Computed values

(101̄0)-oriented VMoF₆ surface in R3̄, 4.5 Å slab by LDA+U -> ionization energy 5.78 eV
As₂O₃, Ge_{As} (site 2 of 2) in a sheet, 1 out of 8 by HLE17 (remark: doubtful) -> ionization energy 7.51 eV
(010)-oriented CsVSSe₂ surface in P1̄, 13.1 Å slab by r2SCAN+rVV10 -> ionization energy 3.41 eV
MgMoO₄ in C2/c, ultrathin sheet, 2-layer by r2SCAN+D3(BJ)-ATM -> ionization energy 8.42 eV
RhPoAt in C2/m, ultrathin sheet, 2-layer by rev-vdW-DF2 -> ionization energy 4.37 eV
(110)-oriented rock-salt PbPo surface, 9.3 Å slab by r2SCAN -> ionization energy 4.71 eV
(112̄0)-oriented GaBAs₂ surface in P3m1, 14.6 Å slab by HSE06 -> ionization energy 4.65 eV
(112̄0)-oriented PdNiF₂ surface in R3̄m, 8.6 Å slab by HSE06 -> ionization energy 5.03 eV